At the DFT-r2SCAN level, Ca3 Ni8 Y1 [R3m] shows a mean Bader charge (Ca) of 1.24 e, a mean Bader charge (Y) of 1.53 e and a mean Bader charge (Ni) of -0.66 e. At the DFT-r2SCAN level, C1 P1 Ru2 Sm1 [Cmcm] shows a bulk modulus of 199 GPa. At the r2SCAN+rVV10 level, the 121Sb Mössbauer spectrum of Bi1 Ca2 Sb2 [P4/mbm] shows an isomer shift against InSb (Sb) of -0.05 mm/s, a quadrupole coupling (Sb) of -9.54 mm/s, a field gradient Vzz (Sb) of 21.8 ×10²¹ V/m² and a field gradient's asymmetry (Sb) of 0.21. According to DFT-r2SCAN, ScAlB3 [Cmcm] has a permittivity at 633 nm (ε1) of 4.5 and a permittivity at 633 nm (ε2) of 15. According to DFT-r2SCAN, Ir1 Na2 O6 Rb3 [C2/m] has a mean Bader basin volume (Rb) of 22.3 Å³, a mean Bader basin volume (Na) of 8.7 Å³, a mean Bader basin volume (Ir) of 10.5 Å³ and a mean Bader basin volume (O) of 15.4 Å³. At the DFT-r2SCAN level, Ag1 Ga9 Y2 [P4/mmm] shows a nearest neighbours (Ag–Ga) of 2.83 Å, a nearest neighbours (Ga–Ga) of 2.83 Å and a nearest neighbours (Y–Ga) of 2.99 Å. At the r2SCAN + SOC level, VIrPtZn [P4mm] shows a magnetic anisotropy constant of 2.53 MJ/m³ and a magnetic anisotropy energy of 0.89 meV per magnetic atom. According to DFT-r2SCAN, La1 Mg1 Sn2 [I$\bar{4}$2m] has an absorption of a small sphere in water (400 to 700 nm) of 12 μm²/μm³ and an absorption of a small sphere in water (700 to 1350 nm) of 3.3 μm²/μm³.